Mo4S3Se2Te3 [Cm], neutral Mo vacancy (next to 1 S, 2 Se and 3 Te), 24-atom cell by DFT-LDA => calculated energy gap between occupied and unoccupied states 0.000 eV
tetragonal PTa [No. 109], vanadium substituting for tantalum, 1/18 substitution by DFT (PBEsol) => calculated energy gap between occupied and unoccupied states 0.000 eV
trigonal As2Ga2InP [No. 156], cadmium substituting for indium (Cd_In), 1/4 substitution by AM05 => calculated energy gap between occupied and unoccupied states 0.000 eV
trigonal CGeSiSn [No. 156], neutral missing silicon atom (v_Si) (next to 1 C), 32-atom supercell by DFT (PBE) => calculated energy gap between occupied and unoccupied states 0.000 eV